First-principles data

crystal & system & method & remark & ²⁹Si Fermi contact term [MHz] & ²⁹Si anisotropic hyperfine parameter b (with A∥ = a + 2b) [MHz] \\
\hline
silicon-I & ruthenium at an interstitial site (Ru$_{i}$), charge 0, spin 1, about Td symmetry, nucleus: Si with 4 Si at 2.35 to 2.36 Å, 4.73 Å from the atom with the most spin, mean of 4 alike & r²SCAN on HSE06 geometries & the isotropic part lacks core polarization & 1.31 & -0.14 \\